| Formula | Space group | Case | Functional | Result |
|---|---|---|---|---|
| Na₂H₂ClF₃ | Pm | - | r2SCAN | average electron effective mass 0.54 m₀ |
| ScTlSnBr₆ | P312 | -1.5% axial strain in the [11̄00] direction | r²SCAN+rVV10 | volume 34.8 Å3/atom |